ordered Cd0.8Zn0.2Se0.4Te0.6 (C2), Sb substituting for Te (SbTe) (site 3 of 3), on 1 of 9 sublattice sites; PET-OMat-S+D3(BJ) (machine-learned potential); substitution energy 1.45 eV
Al7SiP6As2 (Imm2), intermediate defect pair; PBEsol (remark: doubtful: the reference from which the result counts may be unsound); interaction energy of the pair (negative for attraction) 0.063 eV
Zr6N7Br (R3), intermediate defect pair; r2SCAN (remark: doubtful: the cells may differ in a second way, such as a distortion that only some of them made, so their differences needn't come from the stated change); interaction energy of the pair (negative for attraction) -3.936 eV
SrHf3As4 (P63/mmc), Ti substituting for Hf (site 2 of 2), 1 in 18; PBEsol; density of states within about 0.4 eV of the Fermi level 0.368 states/eV per atom